Computed values

Within BEEF-vdW, YBi3C6N12 (space group R3) (remark: doubtful: it includes the strain energy of another functional's geometry) is found to have a mixing enthalpy with respect to R-3c Y<sub>2</sub>C<sub>3</sub>N<sub>6</sub> and R-3c Bi<sub>2</sub>C<sub>3</sub>N<sub>6</sub> of -2.064 meV per atom.